Calculations on Y2InAl2 (space group Cmmm, no. 65) with DFT (r2SCAN) yield a Re(ε) at 633 nm of 0.92 and an Im(ε) at 633 nm of 24.
Calculations on Ba3Sr3Sb2As4 (space group P-62m, no. 189) with r2SCAN+rVV10 yield a VB1–VB2 splitting of 0.00 eV.
With DFT (r2SCAN), we obtain for YNi2In3 (space group P6/mmm) a principal EFG component Vzz at the Y site of 3.44 ×10²¹ V/m², a η of the EFG at Y of 0.00, a principal EFG component Vzz at the Ni site of 1.16 ×10²¹ V/m², a η of the EFG at Ni of 0.00, a magnitude of e²qQ/h at the Ni site of 4.54 MHz and a highest-frequency Ni NQR line of 2.27 MHz.
Calculations on Sc4NiAl3 (space group P4/mmm, no. 123) with DFT (r2SCAN) yield a bulk modulus B of 88 GPa.
Calculations on Sr3Al2Sn3 (space group Cmcm, no. 63) with DFT (r2SCAN) yield a R at λ = 450 nm of 54 %, a R at λ = 550 nm of 50 %, a R at λ = 633 nm of 47 % and a R at λ = 650 nm of 46 %.
Calculations on Cs2UAs2S6 (space group C2/m, no. 12) with r2SCAN+rVV10 yield a conduction-band density-of-states effective mass of 31 m₀, a conduction band effective density of states Nc at 300 K of 4.4e+21 cm⁻³, an energy difference between the first and second conduction bands of 0.00 eV, a hole eff. mass of 1.6 m₀, a hole density-of-states effective mass of 3.5 m₀ and a NV (300 K) of 1.6e+20 cm⁻³.
Calculations on Ca2BiVO6 (space group Cmc21, no. 36) with DFT (r2SCAN) yield a me* along a of 7.2 m₀, an electron effective mass me* along the c direction of 17 m₀ and an effective electron mass in the b direction of 44 m₀.
Calculations on HfP2O6F2 (space group P-3m1, no. 164) with r2SCAN+rVV10 yield a VB1–VB2 splitting of 0.34 eV.
Calculations on BaZn3(CO3)4 (space group R32, no. 155) with r2SCAN shifted to the HSE06 gap yield a direct absorption onset at α = 1 μm⁻¹ of 6.71 eV, a theoretical energy difference ΔE (absorption onset minus band gap) of 0.81 eV, a direct absorption onset at α = 10 μm⁻¹ of 7.20 eV, a direct-transition absorption coefficient α(589 nm) of 0.00 per μm and an ideal solar cell efficiency η (thickness L = 0.5 μm, direct absorption) of 0.0 %.
With DFT (r2SCAN), we obtain for SrBi6V4O20 (space group P-1, no. 2) an elastic constant C45 of 7.9 GPa, an elastic constant C46 of 3.5 GPa and an elastic constant C56 of 6.8 GPa.
With DFT (r2SCAN), we obtain for Sc4Au3Ga (space group R-3m, no. 166) a Ga 4p orbital occupancy per atom of 2.8 and an occupied Ga 4p band center relative to the Fermi level of -2.50 eV.
Calculations on RhPt14Sb (space group Cmmm, no. 65) with DFT (r2SCAN) yield a Fermi-level DOS projected onto Rh 4d orbitals (per eV per Rh atom) of 1.41, a Fermi-level DOS projected onto Pt 5d orbitals (per eV per Pt atom) of 0.99, a Fermi-level DOS projected onto Sb 5s orbitals (per eV per Sb atom) of 0.13 and a Fermi-level DOS projected onto Sb 5p orbitals (per eV per Sb atom) of 0.17.
Calculations on Na3FeTe2O9 (space group C2/m, no. 12) with r2SCAN+U yield a ΔEf of -1.50 eV/atom.
With DFT (r2SCAN), we obtain for Mg2Pd4Cu2B (space group I4/mmm, no. 139) a R at λ = 450 nm of 48 %, a R at λ = 550 nm of 61 %, a R at λ = 633 nm of 62 % and a R at λ = 650 nm of 61 %.
With DFT (r2SCAN), we obtain for EuSnF7 (space group P21, no. 4) a modulus of the Eu atomic spin moment with SO coupling of 5.83 μB and a net spin moment with SOC of 5.97 μB per formula unit.
Calculations on VFeNiPt (space group I-4m2, no. 119) with DFT (r2SCAN) yield a principal EFG component Vzz at the Ni site of -2.07 ×10²¹ V/m², a η of the EFG at Ni of 0.00, a magnitude of e²qQ/h at the Ni site of 8.11 MHz and a highest-frequency Ni NQR line of 4.06 MHz.